DFT results

| formula | space group | system | method | result |
|---|---|---|---|---|
| In5AlPSb5 | P1 | - | GGA-PBEsol | calculated energy gap between occupied and unoccupied states 0.000 eV |
| Li6CuB4O10 | P1 | neutral missing O atom (site 4 of 10), 42-atom simulation cell | HSE | calculated energy gap between occupied and unoccupied states 2.167 eV; total spin magnetic moment of the cell 0.000 μB; max. atomic spin moment ms 0.000 μB |